Simulation summary

Within r²SCAN, Ti2N2S (space group #139) is found to have an average volume per atom of 16.6 Å³/atom.